Calculated properties

Be2Si2AsP3 (C2, No. 5) / DFT-r2SCAN / mass per unit volume: 2.92 g/cm3 / signed distance to the hull of all other phases (positive above): 4 meV per atom / energy of cohesion: 4.16 eV per atom
Y(TeO3)F (P21/m, No. 11) / DFT-r2SCAN / mass per unit volume: 4.45 g/cm3 / signed distance to the hull of all other phases (positive above): 26 meV per atom / energy of cohesion: 5.29 eV per atom
FeGe53 (F-43m, No. 216) / DFT-r2SCAN / mass per unit volume: 5.26 g/cm3 / signed distance to the hull of all other phases (positive above): 37 meV per atom / energy of cohesion: 3.86 eV per atom / electronic density of states at the Fermi level N(E_F): 0.07 per eV per atom
skutterudite CeRu4P12 / DFT-r2SCAN / mass per unit volume: 5.80 g/cm3 / signed distance to the hull of all other phases (positive above): -16 meV per atom / energy of cohesion: 4.88 eV per atom
Y8As4S3 (C2/m, No. 12) / DFT-r2SCAN / mass per unit volume: 5.05 g/cm3 / signed distance to the hull of all other phases (positive above): 26 meV per atom / energy of cohesion: 5.44 eV per atom / electronic density of states at the Fermi level N(E_F): 0.45 per eV per atom
BaPt2In5 (Immm, No. 71) / DFT-r2SCAN / mass per unit volume: 9.34 g/cm3 / signed distance to the hull of all other phases (positive above): -8 meV per atom / energy of cohesion: 3.85 eV per atom / electronic density of states at the Fermi level N(E_F): 0.27 per eV per atom
Be15PbGe16P32 (P-4, No. 81) / DFT-HSE06 / mass per unit volume: 3.63 g/cm3 / signed distance to the hull of all other phases (positive above): 48 meV per atom
MgCoGe (P4/nmm, No. 129) / DFT-r2SCAN / mass per unit volume: 5.69 g/cm3 / signed distance to the hull of all other phases (positive above): -1 meV per atom / energy of cohesion: 3.65 eV per atom / electronic density of states at the Fermi level N(E_F): 0.41 per eV per atom
Hf5Zr2N2 (C2/m) / DFT-r2SCAN / mass per unit volume: 11.20 g/cm3 / signed distance to the hull of all other phases (positive above): 99 meV per atom / energy of cohesion: 6.70 eV per atom / electronic density of states at the Fermi level N(E_F): 0.86 per eV per atom
Ba3Sb4 (Fdd2, No. 43) / r2SCAN+rVV10 / mass per unit volume: 5.38 g/cm3 / signed distance to the hull of all other phases (positive above): -1 meV per atom / energy of cohesion: 3.64 eV per atom
orthorhombic Ca2Sn / DFT-r2SCAN / mass per unit volume: 3.45 g/cm3 / signed distance to the hull of all other phases (positive above): -64 meV per atom / energy of cohesion: 3.23 eV per atom [expt.: density = 3.47 g/cm³ (single crystal, 273 K)]
Tc3Ni (Pm-3m, No. 221) / DFT-r2SCAN / mass per unit volume: 11.05 g/cm3 / signed distance to the hull of all other phases (positive above): 114 meV per atom / energy of cohesion: 5.86 eV per atom / electronic density of states at the Fermi level N(E_F): 0.84 per eV per atom
Sc2Co3Ge5 (Cmc21, No. 36) / DFT-r2SCAN / mass per unit volume: 7.09 g/cm3 / signed distance to the hull of all other phases (positive above): 22 meV per atom / energy of cohesion: 4.59 eV per atom / electronic density of states at the Fermi level N(E_F): 0.45 per eV per atom
Ag40Au15Al (P1, No. 1) / DFT-PBEsol / mass per unit volume: 12.94 g/cm3 / signed distance to the hull of all other phases (positive above): 18 meV per atom / electronic density of states at the Fermi level N(E_F): 0.28 per eV per atom
TiAuGa2 (P4/mmm, No. 123) / DFT-r2SCAN / mass per unit volume: 10.04 g/cm3 / signed distance to the hull of all other phases (positive above): -2 meV per atom / energy of cohesion: 3.87 eV per atom / electronic density of states at the Fermi level N(E_F): 0.46 per eV per atom
ScIn3S6 (R3) / r2SCAN+rVV10 / mass per unit volume: 4.43 g/cm3 / signed distance to the hull of all other phases (positive above): 29 meV per atom / energy of cohesion: 4.17 eV per atom
CoIr (P-6m2, No. 187), treated as non-magnetic / DFT-r2SCAN / mass per unit volume: 16.88 g/cm3 / energy of cohesion: 5.66 eV per atom / electronic density of states at the Fermi level N(E_F): 2.069 per eV per atom
TiCo4Be3 (P4/mmm, No. 123) / DFT-r2SCAN / mass per unit volume: 6.73 g/cm3 / signed distance to the hull of all other phases (positive above): 12 meV per atom / energy of cohesion: 4.62 eV per atom / electronic density of states at the Fermi level N(E_F): 0.38 per eV per atom
Ni4Pb3Si (P21/m, No. 11) / DFT-r2SCAN / mass per unit volume: 10.67 g/cm3 / signed distance to the hull of all other phases (positive above): 239 meV per atom / energy of cohesion: 3.95 eV per atom / electronic density of states at the Fermi level N(E_F): 0.41 per eV per atom
Zn3SeS2 (Cmc21, No. 36) / r2SCAN+rVV10 / mass per unit volume: 4.62 g/cm3 / signed distance to the hull of all other phases (positive above): 7 meV per atom / energy of cohesion: 3.24 eV per atom
Cu2CdSiSe4 (I-42m, No. 121) / r2SCAN+rVV10 / mass per unit volume: 5.49 g/cm3 / signed distance to the hull of all other phases (positive above): -1 meV per atom / energy of cohesion: 3.61 eV per atom
Cs2PtC2H (Imm2) / DFT-r2SCAN / mass per unit volume: 5.46 g/cm3 / energy of cohesion: 4.17 eV per atom / electronic density of states at the Fermi level N(E_F): 0.206 per eV per atom
Sr2NbN3 (C2/c) / DFT-r2SCAN / mass per unit volume: 4.85 g/cm3 / signed distance to the hull of all other phases (positive above): -203 meV per atom / energy of cohesion: 5.35 eV per atom
D03-ordered Fe3Co / DFT-r2SCAN / mass per unit volume: 8.25 g/cm3 / signed distance to the hull of all other phases (positive above): 17 meV per atom / energy of cohesion: 4.79 eV per atom / electronic density of states at the Fermi level N(E_F): 0.32 per eV per atom
BeIn2GeN4 (Pmn21, No. 31) / r2SCAN+rVV10 / mass per unit volume: 6.32 g/cm3 / signed distance to the hull of all other phases (positive above): 87 meV per atom / energy of cohesion: 4.46 eV per atom
SrAu5 (P6/mmm, No. 191) / DFT-r2SCAN / mass per unit volume: 13.92 g/cm3 / signed distance to the hull of all other phases (positive above): -36 meV per atom / energy of cohesion: 3.64 eV per atom / electronic density of states at the Fermi level N(E_F): 0.34 per eV per atom
Sr2YTaO6 (P21/c) / DFT-r2SCAN / mass per unit volume: 6.38 g/cm3 / signed distance to the hull of all other phases (positive above): -45 meV per atom / energy of cohesion: 6.72 eV per atom
SrNdMgTaO6 (Pc, No. 7) / DFT-r2SCAN / mass per unit volume: 7.07 g/cm3 / signed distance to the hull of all other phases (positive above): -4 meV per atom
ordered Ge0.5Si0.5O2 (P3121, No. 152) / r2SCAN+rVV10 / mass per unit volume: 3.59 g/cm3 / signed distance to the hull of all other phases (positive above): 62 meV per atom / energy of cohesion: 5.80 eV per atom
Li7Pd5 (C2/m, No. 12) / DFT-r2SCAN / mass per unit volume: 5.74 g/cm3 / signed distance to the hull of all other phases (positive above): 32 meV per atom / energy of cohesion: 2.98 eV per atom / electronic density of states at the Fermi level N(E_F): 0.23 per eV per atom
La3Ta2N6 (I4/mmm, No. 139) / DFT-r2SCAN / mass per unit volume: 8.57 g/cm3 / signed distance to the hull of all other phases (positive above): -148 meV per atom / energy of cohesion: 6.76 eV per atom / electronic density of states at the Fermi level N(E_F): 0.16 per eV per atom
Ti4AlC2 (Cmcm) / DFT-r2SCAN / mass per unit volume: 4.36 g/cm3 / signed distance to the hull of all other phases (positive above): 75 meV per atom / energy of cohesion: 6.08 eV per atom / electronic density of states at the Fermi level N(E_F): 0.44 per eV per atom